Computed values

We ran DFT-r2SCAN on rhombohedral La3O3S [#148] and found that its minimum La–O interatomic distance is 2.41 Å and its minimum La–S interatomic distance is 3.04 Å.
When electron carriers in triclinic strontium lithium aluminum nitride [#2] is calculated with r2SCAN+SOC, the maximum S²σ/τ at 300 K for abs(S) ≥ 100 μV/K is 11 ×10¹⁰ W/(m K² s).
When triclinic Ni6O7 [#2] is calculated with r2SCAN+U (remark: without LO-TO splitting), the highest optical phonon frequency at Γ is 577 cm-1.
When p-type transport in monoclinic Pt2Sr3O6 [#15] is calculated with r2SCAN+SOC (remark: The holes are so heavy that they may hop rather than move in bands, which the calculation assumes), the thermopower at 600 K for a doping level of 1e+18 cm⁻³ is 763 μV/K, the thermopower at 600 K for a doping level of 1e+19 cm⁻³ is 565 μV/K, the thermopower at 600 K for a doping level of 1e+20 cm⁻³ is 366 μV/K and the thermopower at 600 K for a doping level of 1e+21 cm⁻³ is 169 μV/K.